Computed values

[TASK] WVS4 (space group Cmm2, #35): density of states within about 0.4 eV of the Fermi level = 0.392 states/eV per atom
[HSE] EuLiTeH (space group P4/nmm): calculated band gap = 1.12 eV